Calculated properties

1. β-Si3N4 (P63/m, #176), point defect Cd_Si, q = -2, without phonon-carrier scattering, orientational average: PBEsol (partly with r²SCAN force constants) + T-matrix and Boltzmann transport (remark: the same calculation in r2SCAN missed its lab check on dopants that give free carriers; the defect's scattering is probably a little low; this method makes the pure crystal's conductivity far too high; a defect's relative effect may be much too large) defect concentration for a 10% reduction in lattice thermal conductivity at 300 K 1.8e+18 per cm³, defect concentration for a 50% reduction in lattice thermal conductivity at 300 K 2.7e+19 per cm³
2. ZnInGaO4 (R3m, #160), point defect Ag_Ga, ordered supercell, charge state 0, isotropic average: r²SCAN + T-matrix and Boltzmann transport (remark: this method missed its lab check; the real, disordered material conducts heat much less well) defect concentration for a 10% reduction in lattice thermal conductivity at 300 K 3.2e+19 per cm³, defect concentration for a 50% reduction in lattice thermal conductivity at 300 K 8.9e+20 per cm³
3. 3C-SiC (F-43m, #216), point defect Cu_C, charge-neutral, N↑ − N↓ = 3: HSE06 (partly with r²SCAN force constants) + T-matrix and Boltzmann transport (remark: the same calculation in r2SCAN missed its lab check; leaves out scattering by the defect's spin or reorientation; may not be converged in the phonon mesh; from a small supercell, whose images affect the defect strongly) defect concentration for a 10% reduction in lattice thermal conductivity at 300 K 2.2e+18 per cm³, defect concentration for a 50% reduction in lattice thermal conductivity at 300 K 5.2e+19 per cm³
4. ZnO, point defect Pt_Zn, neutral charge state, 2 unpaired e⁻, Pt relaxed off the lattice site, directional average: r²SCAN + T-matrix and Boltzmann transport (remark: this method missed its lab check; leaves out scattering by the defect's spin or reorientation; rough, as an atom is too loosely held to be harmonic) defect concentration for a 10% reduction in lattice thermal conductivity at 300 K 5.8e+18 per cm³, defect concentration for a 50% reduction in lattice thermal conductivity at 300 K 9e+19 per cm³